## diffusion of the pair of substitutional S and a vacancy on Si sites along the coincidence interface of tetragonal MoSi2(110) with Ti(0001), matched at 4:9 surface cells, rotated by 0.1°, Ti strained by 2.8% and 2.5%
DFT (r2SCAN) results
remark: this method missed its lab check; an idealized interface
segregation energy from the same defect in bulk MoSi2 (negative if bound): -2.30 eV

## diffusion of the pair of substitutional Mg and a vacancy on Si sites along the coincidence interface of tetragonal MoSi2(110) with Ti-terminated TiN(111), matched at 4:9 surface cells, rotated by 0.1°, TiN strained by 0.9% and 0.6%
RPBE results
remark: the same calculation in r2SCAN missed its lab check; an idealized interface; may be too low, as the bulk's cell is small
segregation energy from the same defect in bulk MoSi2 (negative if bound): -1.32 eV

## diffusion of the interstitial O along the coincidence interface of tetragonal MoSi2(110) with N-terminated wurtzite AlN(000-1), matched at 4:9 surface cells, rotated by 0.1°, AlN strained by -2.8% and -3.1%
DFT (PBEsol) results
remark: the same calculation in r2SCAN missed its lab check; an idealized interface
segregation energy from the same defect in bulk MoSi2 (negative if bound): -4.11 eV

## diffusion of the pair of substitutional Sb and a vacancy on Si sites along the (112)[1-10] symmetric tilt grain boundary in C11b MoSi2
DFT (r2SCAN) results
remark: not checked against measurements
segregation energy from the same defect in bulk MoSi2 (negative if bound): -3.16 eV